Calculated properties

crystal  space group  case  functional  remark  result
GaMg3  Pm-3m, No. 221  (311) facet, t_film = 11.7 Å  DFT (r2SCAN)  -  calculated energy band gap 0.00 eV
Sn2MgAs2  R-3m, No. 166  (11-20) facet, t_film = 4.0 Å  DFT (r2SCAN)  -  conduction band minimum below the vacuum level 4.49 eV
RhLaSr2  R3m, No. 160  -  DFT-PBEsol  -  bulk modulus B_0 21 GPa
Ga3In4Ba  P4/mmm, No. 123  neutral Ga vacancy (V_Ga) (8-fold site), periodic cell with 32 atoms  DFT (r2SCAN)  -  mean outward relaxation of the nearest neighbours around the defect -0.164 Å; maximum host-atom displacement 0.168 Å
Be2FeRuSi2  Amm2  -  PBEsol+DMFT  -  long-time d-shell moment in the paramagnet (maximum over sites) 0.056 μ_B; maximum instantaneous local moment of a d shell 1.560 μ_B; quasiparticle mass enhancement 1.189
NiCuCa4  Pmn2_1, No. 31  -  PET-OMat-S (machine-learned potential)  -  formation energy -0.12 eV/atom
AlSc5YN7  Cm, No. 8  neutral Y-on-Sc antisite defect (Y_Sc) (site 4 of 5), pure-element reservoirs, 28-atom supercell  r2SCAN+rVV10  doubtful: it includes the strain energy of another functional's geometry  energy of formation 0.88 eV
AuPd8Sr3  C2/m, No. 12  neutral native Au interstitial (Au_i), periodic cell with 36 atoms  SG4  doubtful: a label or description may not fit the structure that was computed  DOS near E_F (about ±0.4 eV) 0.634 states/eV per atom
LuYO3  R-3, No. 148  (0001) facet, t_film = 9.9 Å  HISS  -  calculated energy band gap 4.13 eV
Y2Se2Te  Immm, No. 71  -  DFT (r2SCAN)  doubtful  hole effective mass m_h* harmonically averaged over directions 0.347 m_0
K3F2Br  Immm, No. 71  (100) facet, t_film = 8.5 Å  SevenNet-0 (machine-learned potential)  -  surface energy γ 0.26 J/m^2
Ir3Ni  P4/mmm  (110) surface, 5.7 Å film  DFT (r2SCAN)  -  surface energy γ 3.05 J/m^2
SnGeBi4Te8  -  two-dimensional (2D) nanosheet  hybrid DFT (HSE06)  -  VBM depth below vacuum 5.23 eV
wolframite-type MoNiO4  -  substitutional Li on the Ni site (Li_Ni), 12.5% Li-doped  DFT (r2SCAN)  not the ground state  lattice parameter a 4.563 Å; b lattice parameter 5.655 Å; c-axis lattice parameter 4.851 Å; avg. dopant–NN distance (6 neighbors) 2.098 Å; change in average atomic volume -0.529 %
Cs2PdTe2  Pbam  Au substituting for Pd, 1 in 8  DFT (r2SCAN)  -  lattice parameter a 7.034 Å; b lattice parameter 13.46 Å; c-axis lattice parameter 4.102 Å; avg. dopant–NN distance (4 neighbors) 2.787 Å; change in average atomic volume 0.844 %
In5AsSb4  R-3m  (11-20) surface, 6.3 Å film  DFT-PBEsol  -  calculated energy band gap 0.00 eV
In8P4As3Sb  Cm, No. 8  substitutional Hg on the In site (Hg_In) (site 7 of 8), 1 out of 16  hybrid DFT (HSE06)  -  calculated HOMO-LUMO energy gap ΔE_HL 0.000 eV
BeP2  C2/c, No. 15  substitutional Sc on the Be site (Sc_Be) (site 2 of 2), 1 out of 8  DFT-PBEsol  -  lattice parameter a 10.05 Å; b lattice parameter 10.04 Å; c-axis lattice parameter 8.051 Å; avg. dopant–NN distance (4 neighbors) 2.535 Å; change in average atomic volume 2.153 %
GeSe  R-3m, No. 166  two-dimensional (2D) nanosheet, layer count 2  rVV10  -  CBM effective mass 0.14 m_0
Ti2Al  P63/mmc  (10-10) surface, 15.6 Å film  DFT-PBEsol  -  DOS near E_F (about ±0.2 eV) 1.452 states/eV per atom
Cd2Mg2Se3Te  R3m, No. 160  substitutional Bi on the Te site (Bi_Te), 1 out of 4  DFT-PBEsol  doubtful: the moment doesn't fit the electron count, so bands are partly filled on this k-mesh  net spin magnetic moment per cell 0.556 μ_B; maximum local spin moment 0.147 μ_B
Ni4Pd2FeMn  P4/mmm, No. 123  substitutional Cu on the Pd site (Cu_Pd) (next to 4 Fe and 8 Ni), doped with 25% copper and biaxially strained by +0.5% in the (001) plane  DFT-PBEsol  -  DOS near E_F (about ±0.4 eV) 0.800 states/eV per atom; net spin magnetic moment per cell 18.51 μ_B; maximum local spin moment 3.488 μ_B
orthorhombic ZnSiN2  Pna2_1, No. 33  substitutional Au on the Si site (Au_Si), 1 out of 8  PET-OMat-S (machine-learned potential)  -  substitutional energy 9.25 eV
InPd2Pu2  P4/mbm, No. 127  (101) facet, t_film = 5.2 Å  DFT (LDA)  not the ground state  DOS near E_F (about ±0.2 eV) 3.784 states/eV per atom; DOS spin polarization near E_F 87.84 %; maximum local spin moment 5.000 μ_B
Mo8Nb  I4/mmm, No. 139  neutral C interstitial defect (C_i), periodic cell with 27 atoms  DFT (r2SCAN)  -  maximum host-atom displacement 0.324 Å
NbTa2Hf3C6  P-3m1, No. 164  neutral Hf vacancy (V_Hf) (site 1 of 2), periodic cell with 36 atoms  DFT (r2SCAN)  -  DOS near E_F (about ±0.4 eV) 0.228 states/eV per atom
HgZn3Cd6Se2Te8  Pm, No. 6  -  Stillinger-Weber (force field)  -  bulk modulus B_0 48 GPa
ScYN2  I4_1/amd, No. 141  -  DFT (r2SCAN)  -  formation energy -2.02 eV/atom
InSb3Se6  P2_1/m, No. 11  (010) facet, t_film = 8.2 Å  DFT (r2SCAN)  -  conduction band minimum below the vacuum level 4.05 eV
GaCr2N  R3m, No. 160  (11-20) facet, t_film = 5.7 Å  DFT-PBEsol  -  surface energy γ 1.94 J/m^2
SnZnCu2O4  C2/m, No. 12  neutral Zn-on-Sn antisite defect (Zn_Sn), pure-element reservoirs, 32-atom supercell  PET-OMat-S+D3(BJ) (machine-learned potential)  -  energy of formation 1.94 eV
AgBa2O3  Immm, No. 71  -  MACE-MPA-0 (machine-learned potential)  -  formation energy -1.94 eV/atom